DFT results

Within DFT (PBEsol), Ni5SiAs [P4/mmm] is found to have a calculated band-gap energy of 0.00 eV.
Within PBE0, MgAg2SnTe4 (magnesium silver tin telluride) [I-4] (uniaxial strain ∥ [100]: +2.4%) is found to have a calculated band-gap energy of 1.69 eV.
cesium hexachloroplutonate(IV) [P-3m1] ((11-20)-plane biaxial strain: +2.4%) was studied in PBE0, where its calculated band-gap energy equals 3.85 eV.
orthorhombic CsPbBr3 [Pnma] (-1.6% uniaxial strain along [010]) was studied in DD-r2SCANH, where its calculated band-gap energy equals 4.87 eV.
ordered GeS0.6Te0.4 [C2/m] was studied in DFT (PBEsol), where its calculated band-gap energy equals 0.00 eV.
In3AsSb2 [P3m1] (on the lattice of In3PSb2) was studied in HSE06 hybrid DFT, where its calculated band-gap energy equals 0.00 eV.
Ga2Al2TeS3Se2 [P1] was studied in HSE06 hybrid DFT, where its calculated band-gap energy equals 2.79 eV.
Within DFT-LDA, Mn2As [P4/nmm] (+2% uniaxial strain along [100]) is found to have a calculated band-gap energy of 0.00 eV.
SnZrCl6 (tin zirconium chloride) [R-3] was studied in HSE12s, where its calculated band-gap energy equals 3.17 eV.
ordered Mg0.75Cd0.25S [P-43m] was studied in HSE06 hybrid DFT, where its calculated band-gap energy equals 3.76 eV.
Within DD-PBE0, Al3AsSb2 [P3m1] (pressure: 0.5 GPa) is found to have a calculated band-gap energy of 0.86 eV.
Within HSE06 hybrid DFT, NaAlSe2 (sodium aluminum selenide) [I-42d] is found to have a calculated band-gap energy of 3.68 eV.